First-principles data

- MoPd2 [#71]: PBEsol density of states within about 0.2 eV of the Fermi energy 0.676 states/eV per atom, average vF 4.617 10⁵ m/s
- RhNi2AgAl4 [#123]: SCAN density of states within about 0.2 eV of the Fermi energy 0.421 states/eV per atom